Task: estimate the r2SCAN result for Sr2Fe3O3Se2 (Pbam, No. 55).
Answer: formation energy -1.7 eV per atom

Task: estimate the PBEsol result for Ta2OsAl3(10-10) surface (P6_3/mmc, No. 194).
Answer: surface energy 2.0 J/m²

Q: What does Boltzmann equation in PET-MAD, on a structure that the potential relaxed and DFT didn't, with Rb's mass set to 223 give for Rb2Si4O9 (P-1, No. 2) (temperature: 300, mass of: Rb, mass: 223.0)?
A: The share of the lattice thermal conductivity that is tunnelling between modes at 300 K by the Boltzmann equation in a learned potential, with one element's mass changed is 31.31 %, the share of the heat-carrying phonons' scattering that is by four-phonon collisions at 300 K by the Boltzmann equation in a learned potential, with one element's mass changed is 14.7 %, the free path beyond which half of the heat is carried at 300 K by the Boltzmann equation in a learned potential, with one element's mass changed is 2.0 nm, the lattice thermal conductivity along a at 300 K by the Boltzmann equation in a learned potential, with one element's mass changed is 1.27 W/(m K), the lattice thermal conductivity along b at 300 K by the Boltzmann equation in a learned potential, with one element's mass changed is 1.31 W/(m K) and the lattice thermal conductivity along c at 300 K by the Boltzmann equation in a learned potential, with one element's mass changed is 0.48 W/(m K).

Task: estimate the Boltzmann equation in r²SCAN+U result for Mn4B6O13 (I-43m, No. 217) (temperature: 300, grain: 20).
Answer: mean width of the phonons, as a share of their frequency, at 300 K by the Boltzmann equation in r2SCAN+U 1.04 % and share of the lattice thermal conductivity that is tunnelling between modes at 300 K by the Boltzmann equation in r2SCAN+U 2.99 %

Task: estimate the Boltzmann equation in PET-OMat, on a structure that the potential relaxed and DFT didn't result for Mg4MnO5 (R-3m) (temperature: 300, grain: 20).
Answer: mean lattice thermal conductivity in grains of 20 nm at 300 K by the Boltzmann equation in a learned potential 8.20 W/(m K)

Q: What does r²SCAN+U give for the (10-17) facet of nickel(III) oxide (Ni2O3) (R-3, No. 148)?
A: The surface energy is 1.4 J/m².

Task: estimate the r²SCAN+U result for K2GaV3O10 (Pna21).
Answer: bulk modulus 65 GPa

Task: estimate the HSE06 result for Bi7Te10I (P3m1, No. 156) (remark: without spin-orbit coupling).
Answer: calculated band gap 0.9 eV